DFT results

monoclinic NbMnCd$_{2}$O$_{6}$ (C2/m, #12)
functional: r2SCAN+U
m$_{h}$* normal to the bc plane: 0.48 m₀
m$_{h}$* (∥ c): 4.2 m₀
m$_{h}$* along b: 4.7 m₀

orthorhombic UO$_{2}$I (Cmcm, #63)
functional: r2SCAN+rVV10
hole eff. mass (a direction): 0.87 m₀
m$_{h}$* (∥ c): 3.8 m₀

YCrWO6 (P-31c)
functional: r2SCAN+U
ab-plane hole mass: 9.9 m₀
m$_{h}$* (∥ c): 3.6 m₀

rhombohedral IrPm$_{6}$O$_{12}$ (R$\bar{3}$, #148)
functional: r2SCAN meta-GGA
ab-plane hole mass: 5.1 m₀
m$_{h}$* (∥ c): 8.2 m₀

LaBr2Cl (P21/m)
functional: r2SCAN+rVV10
hole effective mass along [101]: 1.2 m₀
m$_{h}$* along b: 1.5 m₀
m*$_{h}$ (2° off [10$\bar{1}$]): 7.8 m₀

monoclinic C$_{13}$H$_{5}$F$_{5}$O$_{2}$ (P2$_{1}$, #4)
functional: r2SCAN+rVV10
m$_{h}$* along b: 3.4 m₀

C13H13NO (P-1)
functional: r2SCAN+rVV10
effective hole mass along a direction 7 degrees from the crystallographic b axis: 2.5 m₀
hole effective mass m$_{h}$* at 9° from the (001) normal: 3.5 m₀
hole mass 7° off the a-axis: 26 m₀

triclinic C$_{16}$H$_{8}$F$_{6}$O$_{6}$S$_{2}$ (P$\bar{1}$, #2)
functional: r2SCAN+rVV10
hole eff. mass (a direction): 1.1 m₀

rhombohedral CuCmO$_{2}$ (R$\bar{3}$m, #166)
functional: r2SCAN meta-GGA
ab-plane hole mass: 6.8 m₀
m$_{h}$* (∥ c): 2.1 m₀

FrMnVF6 (Imma)
functional: r2SCAN+U
m$_{h}$* (∥ c): 5.0 m₀
hole eff. mass (a direction): 9.5 m₀
m$_{h}$* along b: 9.7 m₀

monoclinic SnCuTeO$_{6}$ (C2/c, #15)
functional: r2SCAN meta-GGA
m$_{h}$* along b: 6.4 m₀
m*$_{h}$ (9° off [101]): 6.8 m₀
m*$_{h}$ (22° off [10$\bar{1}$]): 11 m₀

MnPaAsO6 (P-31c)
functional: r2SCAN+U
ab-plane hole mass: 2.2 m₀
m$_{h}$* (∥ c): 28 m₀

monoclinic AuLaCaTe$_{3}$ (P2$_{1}$/m, #11)
functional: r2SCAN+rVV10
m$_{h}$* along b: 0.19 m₀
hole mass 5° off the a-axis: 1.6 m₀
hole effective mass m$_{h}$* at 5° from the (001) normal: 12 m₀

Th2S5 (Pbcn)
functional: r2SCAN meta-GGA
hole eff. mass (a direction): 0.31 m₀
m$_{h}$* (∥ c): 0.34 m₀
m$_{h}$* along b: 4.7 m₀

rhombohedral V$_{3}$CrMg$_{2}$S$_{8}$ (R$\bar{3}$m, #166)
functional: r2SCAN meta-GGA
ab-plane hole mass: 3.8 m₀
m$_{h}$* (∥ c): 2.2 m₀

monoclinic (NH$_{4}$)$_{2}$Pd(C$_{2}$O$_{4}$)$_{2}$·2H$_{2}$O (P2$_{1}$/c, #14)
functional: r2SCAN+rVV10
m$_{h}$* (∥ c): 5.7 m₀
m$_{h}$* along b: 20 m₀

Rb2MoOF5 (I4mm)
functional: r2SCAN+U
ab-plane hole mass: 12 m₀

monoclinic GaBiY$_{2}$S$_{6}$ (P2$_{1}$/m, #11)
functional: r2SCAN+rVV10
m$_{h}$* along b: 1.1 m₀
hole effective mass m$_{h}$* at 10° from the (001) normal: 2.0 m₀
hole mass 10° off the a-axis: 4.0 m₀

CsRbCuF6 (C2)
functional: r2SCAN meta-GGA
hole effective mass along [101]: 4.9 m₀

Fr3MoF8 (I-42m)
functional: r2SCAN+U
ab-plane hole mass: 15 m₀

trigonal RhCaIO$_{6}$ (P$\bar{3}$1c, #163)
functional: r2SCAN meta-GGA
ab-plane hole mass: 5.3 m₀
m$_{h}$* (∥ c): 19 m₀

monoclinic sodium tripolyphosphate (C2/c, #15)
functional: r2SCAN meta-GGA
hole eff. mass (a direction): 11 m₀
m$_{h}$* along b: 25 m₀

CsRb2CdH5 (I4/mcm)
functional: r2SCAN meta-GGA
ab-plane hole mass: 1.6 m₀
m$_{h}$* (∥ c): 0.69 m₀

CaSn3Te4 (I4/mmm)
functional: r2SCAN+rVV10
ab-plane hole mass: 0.043 m₀
m$_{h}$* (∥ c): 0.049 m₀